Ga4AlBAs4Sb2 (Cm); HSE06; effective mass of electrons: 0.09 mₑ
MgHg2Te3 (Cc, monoclinic); r²SCAN; effective mass of electrons: 0.06 mₑ
ZnAs2Te (R3m, rhombohedral), (0001) plane strained biaxially by +1%; LDA (remark: doubtful); effective mass of electrons: 0.20 mₑ
MgZn4SSe4 (R3m, rhombohedral), (10-10) plane strained biaxially by +1.5%; PBEsol; effective mass of electrons: 0.12 mₑ
PdTe2Br6 (P-1), at 2 GPa; MS-B86bl; effective mass of electrons: 0.52 mₑ
C4H12CuN2O4 (P21/c), at 1 GPa; optB86b-vdW+U (remark: doubtful); effective mass of electrons: 5.22 mₑ
AcCd2BiO6 (R3), -3.6% biaxial strain in the (0001) plane; MGGAC; effective mass of electrons: 0.31 mₑ
weberite-type La3NbO7 (Pnma, orthorhombic), (100) plane strained biaxially by +2.4%; HSE06 (remark: doubtful); effective mass of electrons: 1.53 mₑ
AlGeTaO6 (P42nm); OFR2; effective mass of electrons: 0.73 mₑ
Ca3N2 (calcium nitride) (P63/mmc, hexagonal); LDA; effective mass of electrons: 0.27 mₑ
Kr (krypton) (P63/mmc, hexagonal); r²SCAN+D4; effective mass of electrons: 0.47 mₑ [experimental value: Kr (solid, Fm-3m): electron mass = 0.5 m_e (from Wannier series of methyl iodide impurity, impurity absorption spectra)]
delafossite ScCuO2 (R-3m), +3% biaxial strain in the (11-20) plane; r²SCAN (remark: doubtful); effective mass of electrons: 0.76 mₑ
C6H12N2S4 (P-1, triclinic), at a pressure of 4 GPa; TASK; effective mass of electrons: 0.43 mₑ
C20H13Br2As (P-1, triclinic); LDA; effective mass of electrons: 2.82 mₑ
Zn2CdTe3 (Cmc21, orthorhombic); PBEsol; effective mass of electrons: 0.08 mₑ
COTe (R3m, rhombohedral); rVV10; effective mass of electrons: 0.94 mₑ